When Ag$_2$TeI$_4$ in #87 ((100) in-plane biaxial strain of -1.6%) is calculated with SOGGA11-X, the computed band gap is 4.00 eV. When Pb$_2$SnSiO$_8$ in #71 is calculated with r2SCAN meta-GGA, the average volume per atom is 11.9 Å³ per atom. When ordered W$_{0.5}$Mo$_{0.5}$Ni in #6 is calculated with r2SCAN meta-GGA, the density of states within about 0.2 eV of the Fermi energy is 0.853 states/eV per atom, the polarization-averaged intraband plasma energy is 5.452 eV and the direction-averaged resistivity scaling figure of merit (ρ$_{0λ}$) is 7.784 10⁻¹⁶ Ω m². We ran rev-vdW-DF2 on AlNiGe in #216 (ε_[110] = +2.4%, uniaxial) and found that its average volume per atom is 15.3 Å³ per atom. When MoVF$_6$ in #148 (+2.25% strain along [11-20], no Poisson relaxation) is calculated with HSE06 hybrid DFT, the max. atomic spin moment m$_s$ is 1.997 Bohr magnetons, the energy difference ΔE with respect to the unstrained lattice is 1.255 meV per atom and the uniaxial stress (tension positive) is 1.292 GPa. We ran DFT (PBEsol) on ZrVGa in I4/mmm (on the lattice of ZrVSn) (remark: without LO-TO splitting) and found that its highest Γ-point phonon frequency is 213 1/cm. We ran DFT (PBEsol) on MgCu$_2$Sr$_2$O$_2$Se$_2$ in #139 and found that its average volume per atom is 16.3 Å³ per atom. When CdNaCsSe$_2$ in #119 is calculated with DFT (PBEsol) (remark: without LO-TO splitting), the highest Γ-point phonon frequency is 242 1/cm. We ran vdW-DF3-opt2 on Na$_3$Rb$_2$CsP$_2$ in #166 and found that its average volume per atom is 35.1 Å³ per atom. When MgSrBa$_2$O in #123 is calculated with vdW-DF, the polycrystalline shear wave velocity is 2.081 km s⁻¹ and the elastic Debye temperature θ$_D$ is 212.8 K. When NaLiSnO3 in C2 is calculated with r2SCAN meta-GGA, the E$_f$ is -1.86 eV per atom. We ran PET-OMAD-S (machine-learned potential) on SrPtWO6 in P312 and found that its lowest zone-center optical phonon frequency (negative if imaginary) is 99.29 1/cm.